Task: estimate the r²SCAN with HSE06 band edges result for Ni at the Al position (NiAl) in BaSr₂AlO₄F (I4/mcm).
Answer: (-2/-3) thermodynamic transition level above the valence band edge 5.54 eV and (-2/-3) thermodynamic transition level below the conduction band edge 0.57 eV

Task: estimate the r²SCAN with HSE06 band edges result for interstitial O in La2O2(SO4) (C2/c).
Answer: luminescence band width at 300 K for capture of an electron by the defect with charge -1 0.84 eV

Q: What does r2SCAN meta-GGA give for a statistically disordered mixed crystal of Sr₀.₂₅Ba₀.₇₅Gd₂O₄ (Pnma)?
A: The volume is 15.9 A^3/atom.

Task: estimate the r²SCAN+U result for a (010)-oriented surface of zinc tungsten oxide Zn₂WO₄ (C2/c) (top layer 2 O, then 2 Zn).
Answer: E_surf 0.29 J/m^2

Q: What does r2SCAN meta-GGA give for the (10-10) surface of Zr5Sn3 (P63/mcm) (ending in Sn over Zr)?
A: The direction-averaged surface stress (tensile positive) is 3.1 N/m.

Task: estimate the HSE06 hybrid DFT result for an oxygen divacancy (VO–VO) in IGZO (InGaZnO₄) (P2/m) (alloy with ordered site occupancy).
Answer: (+2/0) thermodynamic transition level above the valence band edge 2.89 eV and (+2/0) thermodynamic transition level below the conduction band edge 0.10 eV

Task: estimate the HSE06 hybrid DFT result for a (001)-oriented surface of potassium silver selenide KAgSe (P4/nmm) (top layer K, then Se, from the bulk band edges).
Answer: EA 1.25 eV

Q: What does r2SCAN meta-GGA give for a (011)-oriented surface of lanthanum rhodium silicide LaRh₅Si₂ (Immm) (top layer La, then Rh and, on the other side, top layer Rh, then Si)?
A: The mean specific surface energy is 2.06 J/m^2 and the directionally averaged mean tensile surface stress f is 2.0 N/m.

Q: What does r2SCAN meta-GGA give for a (001)-oriented surface of famatinite (Cu₃SbS₄) (top layer a half layer of Cu, then 2 S)?
A: The E_surf is 0.44 J/m^2.

Task: estimate the r²SCAN with HSE06 band edges result for a Zn monovacancy (VZn) in magnesium zinc sulfide Mg₂ZnS₃ (Cc) (remark: further charges may be stable).
Answer: ZPL (e⁻ capture at q = -1) 1.95 eV, relaxation energy for electron capture in charge state -1 0.58 eV, avg. phonon energy (e⁻ capture at q = -1) 32 meV, Huang–Rhys factor (lower bound) for electron capture in the -1 charge state 18.0, classical barrier for nonradiative electron capture in the -1 charge state 0.80 eV and vertical emission energy for radiative electron capture by the -1 state 1.36 eV

Task: estimate the r²SCAN+rVV10 result for the (100) surface of CuHgInTe3 (Cm) (ending in HgTe over CuTe and, on the other side, ending in In over Te).
Answer: mean specific surface energy 0.48 J/m^2 and directionally averaged mean tensile surface stress f 0.2 N/m

Task: estimate the r2SCAN meta-GGA result for ordered In₀.₅Ga₀.₅N(101) surface (I-42d) (top layer a half layer of N, then In, from the bulk band edges).
Answer: EA 3.91 eV

Q: What does HSE06 on a learned potential's paths give for O vacancy diffusion in rutile germania (ion charge: -2, path: the easiest)?
A: The migration energy is 1.68 eV.

Task: estimate the r²SCAN+rVV10 with HSE06 band edges result for a Pt interstitial (Ptᵢ) in platinum tin sulfide Pt₂SnS₆ (C2/m) (growth conditions most conducive to defect formation).
Answer: formation energy ΔEf with the Fermi level at the center of the bandgap 1.92 eV

Task: estimate the HSE06 hybrid DFT result for As at the Sn position (AsSn) in rutile tin dioxide.
Answer: (+1/0) thermodynamic transition level below the conduction band edge 0.03 eV

Task: estimate the r2SCAN meta-GGA result for Clᵢ migration in silicon carbide (SiC) (3C, +1 charge state) (remark: this method missed its lab check).
Answer: activation energy for 3D migration 1.62 eV